First-principles data

Formula & Symmetry & Case & Functional & Result \\
\hline
Pb4MgSeTe4 & I4/mmm & - & DFT (LDA) & mean electron effective mass 0.16 m_e \\
Ba$_2$ZnSO$_6$ & R$\bar{3}$m & - & DFT-r2SCAN & calculated smallest direct gap 2.181 eV \\
Lu$_3$O$_8$ & P$\bar{6}$2m & - & DFT-PBEsol & density 7.093 g/cm³; mean distance to the nearest neighbour 2.058 Å; lattice constant a 6.820 Å; lattice constant c 3.795 Å; mean distance from the Lu site to its 6 nearest neighbours 2.149 Å \\
Co3Cu3Al2 & Amm2 & +1.5% biaxial strain in the (001) plane, other dimensions held & MACE-MPA-0 (machine-learned potential) & energy relative to the unstrained cell 5.341 meV/atom; mean in-plane stress, positive in tension 4.630 GPa \\
CsCdSb & P6$_3$mc & - & MACE-MPA-0 (machine-learned potential) & volume 45.6 Å³/atom \\
IrCo$_3$Ni & Imm2 & - & DFT-r2SCAN & net magnetic moment 0.00 μB/atom \\
Pd$_4$AuCuSn$_2$ & Pmmm & - & DFT-r2SCAN & volume 16.2 Å³/atom \\
InGaSSe & - & freestanding sheet, ε$_{biax}$ = +1.5% in plane & WC & calculated band gap 1.67 eV \\